{"formula": "CaSc2O4", "sg": "Fd-3m", "xc": "r2SCAN+U", "modulus of rigidity [GPa]": 52, "Young's modulus of elasticity [GPa]": 139}
{"formula": "AcN (actinium nitride)", "sg": "P6_3mc, no. 186", "xc": "perturbation theory (r2SCAN)", "clamped-ion permittivity ε_∞ used for AMSET transport calculations": 6.3}